tetragonal Fe$_4$Pt$_4$Ni (100) surface (space group I4/mmm, tetragonal), 16.1 Å film
functional: DFT (LDA)
workfunction: 4.86 eV

CaBi$_2$F$_8$, thin (100)-oriented layer, about 8 Å thick (on the ordered crystal's own axes), with Br for the outermost F
functional: DFT (LDA)
remark: doubtful
workfunction: 4.67 eV

hexagonal TaFeB$_4$ (11$\bar{2}$0) surface (space group P6/mmm, hexagonal), 7.7 Å film
functional: DFT-r2SCAN
remark: doubtful: the cells may be in different spin or electronic states, so their differences needn't come from the stated change
workfunction: 4.63 eV

orthorhombic NbFeGe (100) surface (space group Pnma, orthorhombic), 12.5 Å film
functional: HSE03
workfunction: 4.90 eV

hexagonal ZrSeTe (space group P6$_3$mc, hexagonal), two-dimensional crystal, 3 layers
functional: optB86b-vdW
workfunction: 5.05 eV

Ca2Cu3, (10-10) film, about 11 Å thick, with Li for the outermost Ca
functional: DFT-r2SCAN
workfunction: 3.53 eV

cubic WRu$_2$Al (110) surface (space group Fm$\bar{3}$m, cubic), 6.4 Å film
functional: vdW-DF-cx
workfunction: 4.88 eV

cubic LiMoOsAl (110) surface (space group F$\bar{4}$3m, cubic), 6.4 Å film
functional: HSEsol
workfunction: 4.13 eV

MAX-phase Ti$_2$GaC (11$\bar{2}$0) surface, 7.6 Å film
functional: MGGAC
workfunction: 3.14 eV

Hf$_5$RuRh$_4$, thin (110)-oriented layer, about 9 Å thick, with Ni for the outermost Rh
functional: vdW-DF2
workfunction: 3.52 eV

Ta$_2$Co$_3$Sn, thin (10$\bar{1}$0)-oriented layer, about 13 Å thick (on the ordered crystal's own axes), with Ir for the outermost Co
functional: DFT-r2SCAN
workfunction: 4.84 eV

tetragonal Y$_5$PtS$_4$ (100) surface (space group I4/mmm, tetragonal), 7.8 Å film
functional: r2SCAN+SOC
workfunction: 2.96 eV